Calculated properties

DFT (PBEsol) predicts that Al₂Li₂SeS₃ (P1) (ordered, space group P1, 58% unlike pairs) (remark: doubtful: it relaxed to a cell whose proportions differ from the given one's by over 8%) has a formation energy of -1.15 eV per atom. r2SCAN meta-GGA gives Rh₃CoAs₄P₄ (P1) a formation energy of -0.60 eV per atom. PET-OMat-S (machine-learned potential) predicts that W₇Mo₂ (P3̄m1) has a formation energy of -0.01 eV per atom. OFR2 predicts that Au₂Li (Fd3̄m) has a formation energy of -0.30 eV per atom. SevenNet-l3i5 (machine-learned potential) predicts that AgCu₄Pd (F4̄3m) has a formation energy of -0.03 eV per atom. r2SCAN meta-GGA predicts that Cr₃Ti₂Sc (P4/mmm) (remark: not the ground state; doubtful: it includes the strain energy of another functional's geometry) has a formation energy of 0.19 eV per atom. r2SCAN+rVV10 gives CrLaH₆ (R3̄m) (remark: not the ground state) a formation energy of -0.32 eV per atom. HSE06 hybrid DFT predicts that Al₂Cu₄Y₃ (C2/m) has a formation energy of -0.38 eV per atom. r2SCAN meta-GGA gives GeSi₂C₃ (P3m1) (remark: doubtful: it includes the strain energy of another functional's geometry) a formation energy of 0.60 eV per atom. DFT (PBEsol) gives In₂NiIrMg₄ (P6̄m2) a formation energy of -0.22 eV per atom. r2SCAN meta-GGA predicts that AuAlSe2 (R-3m) has a formation energy of -0.62 eV per atom. SevenNet-l3i5 (machine-learned potential) gives In₉CeCa₂ (I4/mmm) a formation energy of -0.38 eV per atom. DFT-LDA gives C₁₈H₁₀Te₂ (P2₁/c) a formation energy of 0.12 eV per atom. optB88-vdW gives NbTaY₂O₈ (P2) (remark: doubtful: it includes the strain energy of another functional's geometry) a formation energy of -3.52 eV per atom. HSE06 hybrid DFT predicts that Al₅Rh₂Ti (Cm) has a formation energy of -0.65 eV per atom. SevenNet-0 (machine-learned potential) predicts that Ga₂CrSb₂ (Ibam) has a formation energy of -0.03 eV per atom.